{"compound": "gas-phase reaction RuOF3 → RuOF2 + F", "method": "a collision-limit estimate on r2SCAN-D4//PBE0-D3(BJ) with Lindemann falloff", "remark": "not checked against measurements; a ground state's spin is unsure", "log10 of an upper bound on the rate constant in s⁻¹ at 300 °C, in 100 Pa of N2": -15.1}
{"compound": "gas-phase reaction Al(iPr-amd)Cl2 → AlHCl2 + CH3CH(CH3)NC(CH3)NC(CH3)CH3", "system": "iPr-amd: N,N'-diisopropylacetamidinate", "method": "transition-state theory on CCSD(T)//PBE0-D3(BJ) with Lindemann falloff", "remark": "the same calculation in ωB97M-V missed its lab check on main-group rates; the saddle lies below the separated products; a bond opens before this saddle, over an unknown barrier", "log10 of an upper bound on the rate constant in s⁻¹ at 300 °C, in 100 Pa of N2": -7.8}
{"compound": "gas-phase reaction WO2 → WO + O", "method": "a collision-limit estimate on ωB97M-V//PBE0-D3(BJ) with Lindemann falloff", "remark": "not checked against measurements; unsure, as CCSD(T) disagrees; spin-contaminated; spin-orbit coupling is treated only roughly; a ground state's spin is unsure", "log10 of an upper bound on the rate constant in s⁻¹ at 300 °C, in 100 Pa of N2": -47.5}
{"compound": "gas-phase reaction RuCl3 → RuCl2 + Cl", "method": "a collision-limit estimate on r2SCAN-D4//PBE0-D3(BJ) with Lindemann falloff", "remark": "not checked against measurements; spin-orbit coupling is treated only roughly", "log10 of an upper bound on the rate constant in s⁻¹ at 300 °C, in 100 Pa of N2": -12.0}